Computed values

near-interfacial V_O in an amorphous Al$_2$O$_3$/SiO$_2$ bilayer, both layers amorphous, interface 2, depth 4.1 Å into a-Al$_2$O$_3$, 3 aluminum neighbors
functional: HSE06 hybrid DFT
remark: one site in one model; a metastable level; includes a wider rearrangement of the stack; the carrier is trapped on other atoms nearby; this method missed its lab check
transition level above valence band of amorphous Al2O3 (+1/0): 4.06 eV
transition level below conduction band of amorphous Al2O3 (+1/0): 1.37 eV
transition level above valence band of amorphous SiO2 (+1/0): 4.55 eV
transition level below conduction band of amorphous SiO2 (+1/0): 2.92 eV